DFT results

| formula | symmetry | functional | remark | result |
|---|---|---|---|---|
| SrMg$_{9}$In$_{3}$ | C2/m | r2SCAN meta-GGA | - | hyperbolic bandwidth 0.00 eV; average interband ε₂ between 800 and 2500 nm 65 |
| Mg6PtIn | R-3m | r2SCAN meta-GGA | - | volume-normalized absorption cross section of a small nanosphere in water (400–700 nm) 11 μm²/μm³; volume-normalized absorption cross section of a small nanosphere in water (700–1350 nm) 3.3 μm²/μm³ |
| TlPbIrO4 | Imma | HSE06 hybrid DFT | - | bandgap calculated with spin–orbit coupling (SOC) 0.00 eV |
| ScMgPt$_{2}$Al$_{2}$ | P-3m1 | r2SCAN meta-GGA | - | formation energy -1.01 eV/atom |
| Cu$_{11}$Mn$_{13}$O$_{32}$ | C2/m | HSE06 hybrid DFT | - | computed E$_{g}$ 0.00 eV |
| Th2H2Se3 | Immm | r²SCAN shifted to the HSE06 gap | - | index of refraction along a at a wavelength of 589 nm 3.05; RI at 589 nm (along b) 3.14; refractive index n in the crystallographic c direction at λ = 589 nm 3.21 |
| HfPt$_{4}$Al$_{3}$ | R-3m | r2SCAN meta-GGA | - | average Bader volume of Hf 13.2 Å^3; average Bader volume of Pt 24.1 Å^3; average Bader volume of Al 5.1 Å^3 |
| tetragonal B4 Ir4 Pr1 | P4₂/n, tetragonal | r2SCAN meta-GGA | - | volume-normalized absorption cross section of a small nanosphere in water (400–700 nm) 12 μm²/μm³; volume-normalized absorption cross section of a small nanosphere in water (700–1350 nm) 4.8 μm²/μm³ |
| C4H12Co2N2O8P2 | P-1 | r²SCAN+U+rVV10 | - | average N Bader charge -1.14 e; average H Bader charge 0.23 e; average Co Bader charge 1.42 e; average C Bader charge 0.28 e; average P Bader charge 3.87 e; average O Bader charge -1.53 e |
| CmI$_{2}$Cl | C2/m | r²SCAN+rVV10 | - | formation energy relative to the convex hull 57 meV atom⁻¹; cohesive energy of the solid 3.93 eV/atom; ρ$_{calc}$ 5.35 g/cm^3; net magnetic moment 0.00 μB per formula unit; ΔH$_{f}$ (incl. SOC) -1.814 eV/atom |
| Sc$_{6}$Zn$_{2}$ON | Fm-3m | r2SCAN meta-GGA | metallic, and in good metals electrons carry most of the heat | B/G 1.25; longitudinal elastic wave velocity (v$_{l}$) 7.29 km s⁻¹; shear-wave speed c$_{s}$ 4.54 km s⁻¹; mean sound speed 5.00 km s⁻¹; Debye temperature θ$_{D}$ 583 K; minimum phonon thermal conductivity 1.4 W m-1 K-1 |
| VMoSb4 | Cm | r2SCAN meta-GGA | - | per-atom electron population of the occupied V(3d) states 4.1; DOS-weighted average of E − E$_{F}$ over occupied V 3d states -1.74 eV; per-atom electron population of the occupied Mo(4d) states 5.6; DOS-weighted average of E − E$_{F}$ over occupied Mo 4d states -2.59 eV; per-atom electron population of the occupied Sb(5s) states 1.6; DOS-weighted average of E − E$_{F}$ over occupied Sb 5s states -9.83 eV |
| In2Mo2O7(SeO3)2·H2O | C2/c | r2SCAN meta-GGA | - | nearest-neighbour H–O distance 0.98 angstrom; nearest-neighbour Mo–O distance 1.69 angstrom; nearest-neighbour Se–O distance 1.69 angstrom; nearest-neighbour In–O distance 2.09 angstrom |
| monoclinic Ce1 F7 Rb3 | Cm, monoclinic | r2SCAN meta-GGA | - | per-atom electron population of the occupied Rb(4p) states 6.0; occupied Rb 4p band centre relative to the VBM -6.66 eV; per-atom electron population of the occupied Ce(5d) states 1.2; occupied Ce 5d band centre relative to the VBM -1.72 eV; per-atom electron population of the occupied Ce(4f) states 0.8; occupied Ce 4f band centre relative to the VBM -0.78 eV |
| La4Ga | P-421c | r2SCAN meta-GGA | - | average La Bader charge 0.43 e; average Ga Bader charge -1.72 e |
| SrRh$_{4}$Zn$_{8}$ | I4/mmm | r2SCAN meta-GGA | - | density of states at the Fermi level 0.34 per eV per atom |
| Sr$_{2}$CuZn$_{5}$ | Cmcm | r2SCAN meta-GGA | - | free-carrier plasma energy without interband screening 3.73 eV; smallest eigenvalue of the unscreened plasma frequency tensor 3.21 eV; position of the lowest plasmon resonance 10.63 eV; −Re(ε)/Im(ε) at a wavelength of 633 nm 0.94; absorptance averaged over the solar spectrum in the opaque limit 28 %; visible transmittance T$_{vis}$ at a film thickness of 10 nm 30 % |
| Be$_{2}$TeSe | P-4m2 | HSE06 hybrid DFT | - | computed direct gap E$_{g}$^dir 2.62 eV; bandgap calculated with spin–orbit coupling (SOC) 2.36 eV; computed minimum direct band gap with spin-orbit coupling 2.36 eV |
| Nb$_{4}$Ni$_{2}$In$_{5}$ | P2/m | r2SCAN meta-GGA | - | average Nb Bader charge 0.76 e; average Ni Bader charge -0.82 e; average In Bader charge -0.28 e |
| Rb$_{4}$Y$_{3}$PuSe$_{8}$ | R-3m | r²SCAN+rVV10 shifted to the HSE06 gap | - | computed absorption onset relative to the band gap 0.25 eV; E$_{onset}$ (direct absorption, α = 10/μm) 3.90 eV; linear absorption coefficient (direct transitions, 589 nm) 0.00 per μm; ideal solar cell efficiency η (thickness L = 0.5 μm, direct absorption) 10.1 % |
| monoclinic K2 Pa1 Rb1 S4 | P2/m, monoclinic | r²SCAN+rVV10 | - | nearest-neighbour Pa–S distance 2.54 angstrom; nearest-neighbour K–S distance 3.06 angstrom; nearest-neighbour Rb–S distance 3.18 angstrom |
| BaCuF$_{4}$ | Cmc2$_{1}$ | r2SCAN meta-GGA | - | density of states effective mass for electrons 17 mₑ; effective conduction band density of states (300 K) 1.8e+21 cm^-3; separation between the lowest conduction band and the next one of the same spin 0.00 eV; m$_{h}$* 3.2 mₑ; density-of-states mass m$_{d}$* for holes 9.5 mₑ; hole effective density of states (Nv) at 300 K 7.3e+20 cm^-3 |
| Ac2MgFeO6 | C2/m | r²SCAN+U | - | magnitude of the Fe spin magnetic moment with spin-orbit coupling 3.33 μB; total spin magnetization with SOC 4.00 μB per formula unit |
| CoW(PO4)2 | P21/m | HSE06 hybrid DFT | - | computed E$_{g}$ 1.71 eV |
| La3CoBi | Pm | r²SCAN+rVV10 | - | per-atom electron population of the occupied La(5d) states 2.3; DOS-weighted average of E − E$_{F}$ over occupied La 5d states -1.84 eV; per-atom electron population of the occupied La(4f) states 0.2; DOS-weighted average of E − E$_{F}$ over occupied La 4f states -1.48 eV; per-atom electron population of the occupied Co(3d) states 7.9; DOS-weighted average of E − E$_{F}$ over occupied Co 3d states -1.96 eV |
| Ca4YPd5 | P4/mmm | r2SCAN meta-GGA | - | volume-normalized absorption cross section of a small nanosphere in water (400–700 nm) 38 μm²/μm³; volume-normalized absorption cross section of a small nanosphere in water (700–1350 nm) 4.0 μm²/μm³ |
| Y3SiS2 | Immm | r2SCAN meta-GGA | - | free-carrier plasma energy without interband screening 4.15 eV; smallest eigenvalue of the unscreened plasma frequency tensor 3.98 eV; position of the lowest plasmon resonance 16.79 eV; absorptance averaged over the solar spectrum in the opaque limit 60 %; visible transmittance T$_{vis}$ at a film thickness of 10 nm 49 %; hyperbolic bandwidth 0.00 eV |
| RbCuFe(PO$_{4}$)$_{2}$ | P2$_{1}$/c | r²SCAN+U | - | density of states effective mass for electrons 19 mₑ; effective conduction band density of states (300 K) 2.1e+21 cm^-3; separation between the lowest conduction band and the next one of the same spin 0.00 eV; m$_{h}$* 14 mₑ; density-of-states mass m$_{d}$* for holes 9.3 mₑ; hole effective density of states (Nv) at 300 K 7.1e+20 cm^-3 |
| K3NaIr2O9 | P63/mmc | HSE06 hybrid DFT | - | max. abs. magnetic moment per Ir atom (within atomic spheres) 0.62 μB; max. abs. magnetic moment per O atom (within atomic spheres) 0.30 μB |
| BaCuZn$_{2}$ | R-3m | r2SCAN meta-GGA | - | Re(ε) at 633 nm -12; optical dielectric constant (imaginary part, 633 nm) 9.1 |
| MnFe$_{3}$Ni$_{6}$ | P2$_{1}$/m | r2SCAN meta-GGA | - | ρλ along the worst axis 14.4 ×10⁻¹⁶ Ω m²; current spin polarization 77 % |
| Sr$_{3}$Cu$_{2}$O$_{4}$F$_{2}$ | I4/mmm | r²SCAN shifted to the HSE06 gap | - | n(0) 2.09; electronic dielectric constant 4.35; optical constant n at 589 nm 2.24; birefringence Δn at long wavelengths 0.470; birefringence at 589 nm 0.652; ν$_{d}$ 7.7 |